## amorphous HfO2 film surface with an areal OH density of 6.7/nm², tetraisopropoxohafnium adsorbed on a full inhibitor layer of (dimethylamino)trimethylsilane (bound by SiMe3(NMe2) + H* → SiC3H9* + C2H7N; 2.5 per nm²), less one molecule per cell,, 1.19 nm² of surface per supercell
transition-state theory on rev-vdW-DF2//r²SCAN+rVV10 results
remark: not checked against measurements; one patch of a glass that a learned potential made; with estimated vibrations
Arrhenius E_des for intact molecular desorption at 250 °C: 0.93 eV
lg(k_des/s⁻¹), molecular desorption, T = 150 °C: 8.7
lg(k_des/s⁻¹), molecular desorption, T = 250 °C: 10.9
lg(k_des/s⁻¹), molecular desorption, T = 350 °C: 12.3

## model SiOCH: methylated a-SiO2, 2.8 Si-CH3 nm⁻², 1.4 OH nm⁻², bis(1-dimethylamino-2-propoxo)nickel adsorbed, 1.45 nm² of surface per supercell
transition-state theory on optB88-vdW//r²SCAN+rVV10 results
remark: not checked against measurements; one patch of a glass that a learned potential made; the slab may have a lower form
Arrhenius E_des for intact molecular desorption at 250 °C: 1.48 eV
lg(k_des/s⁻¹), molecular desorption, T = 150 °C: 1.2
lg(k_des/s⁻¹), molecular desorption, T = 250 °C: 4.6
lg(k_des/s⁻¹), molecular desorption, T = 350 °C: 6.8
lg(k_des/s⁻¹), molecular desorption, T = 450 °C: 8.5